Calculated properties

## CdInGaSe₄ (I4̄)
HSE03 results
remark: doubtful: it includes the strain energy of another functional's geometry
energy of mixing from CdIn2Se4 and CdGa2Se4 in the I-4 structure: 0.867 meV/atom